DFT results

Crystal, Symmetry, Case, Theory, Remark, Mean outward shift of the defect site's first shell of neighbours [Å], Largest shift of a host atom [Å]
CoNiSi6Ti, "P3m1, #156", "neutral silicon monovacancy (next to 3 Co, 1 Ni and 6 Si), periodic cell with 36 atoms", GGA-PBE, -, -0.010, 0.069
Mg5O7Zn2, "C2/m, #12", "neutral oxygen monovacancy (next to 4 Mg and 2 Zn), periodic cell with 56 atoms", r²SCAN, -, -0.043, 0.384
PdTe2, Pa-3, "neutral Pd vacancy, 24-atom cell", rev-vdW-DF2, -, -0.043, 0.062
CuPt-ordered AlAs2Ga, "R3m, #160", "neutral arsenic monovacancy (next to 1 Al and 3 Ga), periodic cell with 28 atoms", GGA-PBE, -, -0.207, 0.383
AlNTi2, "P63/mmc, #194", "neutral aluminum monovacancy, periodic cell with 32 atoms", GGA-PBE, -, -0.008, 0.049
Hf3S4Se2, P3m1, "neutral Se-on-S antisite (site 3 of 4), 36-atom cell", PBE+D3(BJ), -, 0.030, 0.039
In4SSe3, "P3m1, #156", "neutral selenium monovacancy (site 3 of 3), periodic cell with 32 atoms", PBE+D3(BJ), -, -0.263, 0.269
Co2NiPt, "Pmmm, #47", "neutral nickel antisite on the cobalt site, periodic cell with 32 atoms", GGA-PBEsol, -, 0.006, 0.023
CoFe2, "R32, #155", "neutral cobalt monovacancy, periodic cell with 24 atoms", GGA-PBEsol, doubtful, -0.026, 0.042
Hf3Zr2N5, Immm, "neutral N vacancy (site 2 of 3), 30-atom cell", GGA-PBEsol, -, 0.042, 0.052
AgAu3CuSn3, "Pm, #6", "neutral gold monovacancy (site 2 of 3), periodic cell with 32 atoms", GGA-PBE, -, -0.163, 0.224
Al12NbTaTi2, "Pmmm, #47", "neutral tantalum antisite on the aluminum site (site 1 of 6), periodic cell with 32 atoms", r²SCAN, -, 0.025, 0.072
Ge3Pt8Si5, "Pm, #6", "neutral germanium monovacancy (next to 2 Ge and 6 Pt), periodic cell with 32 atoms", r²SCAN, -, -0.025, 0.187
Al3LuO6, "Cm, #8", "neutral aluminum monovacancy (site 2 of 3), periodic cell with 30 atoms", GGA-PBE, -, 0.323, 0.843
In5AlN6, P3m1, "neutral In vacancy (site 1 of 5), 36-atom cell", GGA-PBEsol, -, 0.190, 0.257
3R-CaSi2, "R-3m, #166", "neutral calcium monovacancy, periodic cell with 48 atoms", r²SCAN, -, -0.001, 0.100
CHfMoN, "P3m1, #156", "neutral hafnium antisite on the molybdenum site, periodic cell with 36 atoms", GGA-PBEsol, -, 0.076, 0.091
HgMg2SeTe2, "I-4m2, #119", "neutral magnesium antisite on the mercury site, biaxial ε_∥ = +2.4%, (001) plane in the ordered lattice's basis, cell size 30 atoms", GGA-PBEsol, -, -0.032, 0.032
As2Ga3P, "P3m1, #156", "neutral arsenic monovacancy (site 1 of 4), periodic cell with 36 atoms", GGA-PBE, -, -0.243, 0.383
RuCoNi2Si8, P4/mmm, "neutral Ni vacancy, 24-atom cell", GGA-PBE, -, -0.023, 0.276
GaInO4Zn, "R3m, #160", "neutral gallium monovacancy, periodic cell with 28 atoms", GGA-PBEsol, -, 0.166, 0.440
Ge2SbGaTe5, P3m1, "neutral Te vacancy (next to 6 Ge), 36-atom cell", rev-vdW-DF2, -, 0.016, 0.209
Al2GaN3, "Cm, #8", "neutral nitrogen monovacancy (site 2 of 6), periodic cell with 36 atoms", GGA-PBEsol, -, -0.014, 0.066
Pb2SSe, "R-3m, #166", "neutral sulfur monovacancy, periodic cell with 28 atoms", GGA-PBEsol, -, -0.056, 0.063